Calculated properties

HSE06 predicts that yttrium ad-atom on a single freestanding sheet of 2H-phase MoTe$_{2}$ (remark: such sites, shapes and spins missed their lab check) has a height of the Y atom above the outermost atomic plane (q = +1) of 1.98 Å, a net atomic charge of Y from Bader analysis, charge state +1 of 1.33 e, a distance from Y to the nearest Te atom, charge state q = 0 of 2.94 Å, a height of the Y atom above the outermost atomic plane (q = 0) of 2.00 Å, a net atomic charge of Y from Bader analysis, charge state 0 of 1.17 e and a distance from Y to the nearest Te atom, charge state q = -1 of 2.90 Å.